{"formula": "amorphous HfO2 film surface with an areal OH density of 6.7/nm²", "case": "trichloro(cyclopentadienyl)hafnium adsorbed on a full inhibitor layer of aniline (bound by aniline + OH* → C6H6N* + H2O; 4.2 per nm²), less one molecule per cell,, surface cell area 1.19 nm², p = 10 Pa", "xc": "transition-state theory on HSE06-D3(BJ)//r²SCAN+rVV10", "remark": "not checked against measurements; one patch of a glass that a learned potential made; with estimated vibrations", "log10 of the equilibrium fractional coverage by the intact molecule, ignoring reactions (250 °C)": -5.8}
{"formula": "bare TiN(100) slab", "case": "tricarbonyl(trimethylenemethane)ruthenium adsorbed on a full inhibitor layer of (dimethylamino)dimethyl(octyl)silane (bound by SiMe2(nOct)(NMe2) → SiC12H28N* + ½ H2; 1.1 per nm²), less one molecule per cell,, surface cell area 1.78 nm², p = 10 Pa", "xc": "transition-state theory on optB88-vdW//r²SCAN+rVV10", "remark": "not checked against measurements; its electronic state is in doubt; with estimated vibrations", "log10 of the equilibrium fractional coverage by the intact molecule, ignoring reactions (250 °C)": -0.9}